Simulation summary

Calculations on the band of the antisymmetric C-H stretch of CH3 bonded to Si (6 modes per cell) at the reacting site after the step O-H* + SiMe3(NMe2) → O-SiMe3* + HNMe2 on α-quartz SiO2(10-10), vicinal silanol density 7.6 nm⁻² (1.3 nm² cell) with r²SCAN+rVV10 (remark: such values missed their lab check in r2SCAN+rVV10; the product may have lower forms) yield a min. harmonic freq. in the band of 3092 cm-1 and a maximum harmonic wavenumber among the band's modes of 3128 cm-1.